| crystal | case | functional | remark | initial-state C 1s binding-energy shift from the perfect crystal (mean over 4 atoms 1.6 Å from the defect's centre) [eV] | initial-state C 1s binding-energy shift from the perfect crystal (mean over 11 atoms 2.5 Å from the defect's centre) [eV] |
|---|---|---|---|---|---|
| diamond (carbon) | substitutional Be, net charge -2 e | r2SCAN | such values missed their lab check; one k-point can split like atoms by about 0.3 eV | -4.34 | -1.85 |